RhO(cod)* → Rh(cod)* + O* on the Rh(100) surface, cod: 1,5-cyclooctadiene
functional: r²SCAN+rVV10//rev-vdW-DF2
remark: this method puts whole depositions too far uphill
reaction energy with each species adsorbed separately: -0.06 eV

hydroxylated hexagonal La2O3(0001) at a coverage of 10.0 OH per nm², reaction O-H* + O-Ta(NMe2)4* → (O)2Ta(NMe2)3* + HNMe2 (later ligand exchange; following O-H* + Ta(NMe2)5 → O-Ta(NMe2)4* + HNMe2; the grafted Ta is bonded to one O of the surface), in-plane supercell area 1.20 nm²
functional: rev-vdW-DF2//r²SCAN+rVV10
remark: not checked against measurements
reaction energy to the separated products: 0.88 eV
reaction energy to separated products at the most favourable site found: -0.46 eV
E_rxn, adsorbed final state, no desorption: 0.05 eV
energy cost of desorbing the gaseous product from the surface: 0.83 eV